Simulation summary

r²SCAN+rVV10, against HSE06's band edges run on TaV2SbO10 [P21/c], interstitial H finished: donor level of interstitial hydrogen below the conduction-band minimum = 1.00 eV, deepest defect transition level, from the nearer of the VBM and CBM = 1.00 eV
r²SCAN+rVV10, against HSE06's band edges run on Rb2SeF6 [Fm-3m], interstitial H finished: donor level of interstitial hydrogen below the conduction-band minimum = 2.56 eV, defect acceptor level above the valence band edge = 4.51 eV, deepest defect transition level, from the nearer of the VBM and CBM = 2.56 eV
r²SCAN, against HSE06's band edges run on cubic Rb2PdH6 [No. 225], H self-interstitial finished: donor level of interstitial hydrogen below the conduction-band minimum = 1.91 eV, defect acceptor level above the valence band edge = 3.81 eV, deepest defect transition level, from the nearer of the VBM and CBM = 1.91 eV
r²SCAN+rVV10, against HSE06's band edges run on tetragonal CsLiS [No. 129], interstitial H finished: donor level of interstitial hydrogen below the conduction-band minimum = 1.23 eV, defect acceptor level above the valence band edge = 2.23 eV, deepest defect transition level, from the nearer of the VBM and CBM = 1.23 eV